First-principles data

## 1:1:1 amorphous In-Sn-Zn oxide (In:Sn:Zn atomic ratio)
r2SCAN results
remark: a learned potential made the glass; not checked against measurements
share of In atoms with coordination number 4: 2 %
share of In atoms with coordination number 5: 37 %
share of In atoms with coordination number 6: 59 %
share of In atoms with coordination number 7: 2 %

## 3:1:2 amorphous In-Ga-Zn oxide (In:Ga:Zn atomic ratio)
r2SCAN results
remark: a learned potential made the glass
share of In atoms with coordination number 4: 3 %
share of In atoms with coordination number 5: 47 %
share of In atoms with coordination number 6: 48 %
share of In atoms with coordination number 7: 1 %

## amorphous In2O3
r2SCAN results
remark: a learned potential made the glass
share of In atoms with coordination number 4: 4 %
share of In atoms with coordination number 5: 44 %
share of In atoms with coordination number 6: 52 %
share of In atoms with coordination number 7: 1 %